formula & space group & method & formation enthalpy [eV atom⁻¹] \\
\hline
SrRhSi & P213 & r2SCAN meta-GGA & -0.8 \\